{"compound": "ordered Mg0.5Zn0.5O", "space_group": "No. 65", "method": "MACE-MPA-0 (machine-learned potential)", "mixing energy relative to ZnO and MgO in the P42/mnm structure [meV atom⁻¹]": -2.062}